First-principles data

| crystal | system | theory | remark | lower limit of log10 of the uptake rate on Ru(0001) over that on SiOCH (250 °C) | lower limit of log10 of the uptake rate on Ru(0001) over that on SiOCH (350 °C) | upper limit of log10 of the uptake rate on Ru(0001) over that on SiOCH (250 °C) | upper limit of log10 of the uptake rate on Ru(0001) over that on SiOCH (350 °C) |
|---|---|---|---|---|---|---|---|
| Ru(0001) (bare) versus SiOCH, represented by methylated amorphous SiO2 with 2.8 Si–CH3 and 1.4 OH per nm² | initial uptake of tricarbonyl(trimethylenemethane)ruthenium after the inhibitor benzaldehyde (100 Pa; a full layer wherever it stays), precursor partial pressure 10 Pa | transition-state theory on optB88-vdW//r2SCAN+rVV10 (no better than guessing on published processes) | r2SCAN+rVV10 missed its lab check on sticking probabilities; first steps on ideal surfaces, not a film's selectivity; one patch of a glass that a learned potential made; the limits are for a further step that takes 1 s or no time; the slab may have a lower form; this approach missed its lab check on selectivity; uptake on Ru(0001) may be too high; uptake on SiOCH is rough | -6.0 | -5.1 | -4.3 | -1.6 |